We ran r2SCAN+rVV10 on polar orthorhombic Hf0.75Zr0.25O2 with Ge substituting for 6.25% of the cations (no applied stress, one quasirandom Hf23Zr7Ge2O64 supercell, lowest-energy route found for polarity inversion of 32 f.u., path unconstrained) (remark: not checked against measurements) and found that its switching barrier E_b is 29.7 meV per formula unit.